{"formula": "orthorhombic Ba2Ge2Te5", "sg": "Pna2_1", "case": "Br on the Te site (Br_Te), site 4a at 0.08 0.7 0.55, in the growth that favours it most", "xc": "r2SCAN+rVV10 with HSE06 band edges", "ΔHf (EF = E_VBM + Eg/2) [eV]": 0.71}